DFT results

HSE06 run on Mg3BrCl5, sheet finished: EA = 1.75 eV
rev-vdW-DF2 run on thallium fluoride-I, sheet, number of layers: 2 (remark: doubtful) finished: orientationally averaged effective hole mass (harmonic average) = 1.183 m₀
PBE run on delta-SnAu, Sb-on-Sn substitution, substitution level 1/16 finished: electronic DOS in a window of about ±0.4 eV centered on the Fermi energy = 0.355 states/eV per atom
LDA (VWN) run on SnAgAu2 in No. 63, (001) face, 12.3 Å thick film (remark: doubtful) finished: electronic DOS in a window of about ±0.2 eV centered on the Fermi energy = 0.315 states/eV per atom
PET-OMAD-S (machine-learned potential) run on InZr2N in No. 194, Zn-on-In substitution, substitution level 1/8 finished: substitution energy = 0.57 eV
PBEsol run on B2NP in R3m, (11-20) surface, 7.2 Å film finished: ionization potential = 5.06 eV
HSE06@PBE run on wurtzite magnesium telluride in No. 186, (10-10) face, 15.8 Å thick film finished: ionization potential = 6.27 eV
HSE06@PBE run on chalcopyrite silver gallium sulfide in No. 122, (110) face, 6.0 Å thick film finished: calculated lowest direct band-gap energy E_dir = 2.719 eV; vs experimental value: bulk AgGaS2 (I-42d): band gap 2.73 eV
r2SCAN run on scandium(III) selenide in No. 62, (010) face, 7.6 Å thick film finished: calculated lowest direct band-gap energy E_dir = 1.895 eV; vs experimental value: bulk Sc2Se3 (Fddd): band gap 2.13 eV
LDA run on SnGeSe2 in No. 11, sheet, number of layers: 4 finished: ionization potential = 4.93 eV
LDA run on NiFe5 in No. 65 finished: magnetic moment per atom = 2.12 μB per atom
LDA run on Bi4Ni3 in No. 12 finished: electronic DOS in a window of about ±0.2 eV centered on the Fermi energy = 0.508 states/eV per atom